a free-standing (101) film of 6 cation layers cut from anatase (I41/amd) TiO2 (2×1 cell, bare, doped with 2 In for Ti and 1 O vacancy per 39 Å² cell, dopants in the middle layers) was studied in LDA on r²SCAN+rVV10 geometries (remark: not checked against measurements), where its solution energy (taking up bixbyite In2O3 and giving off rutile TiO2) equals 1.429 eV per In and its magnitude of the change on doping in the vacuum-level step equals 0.02 eV.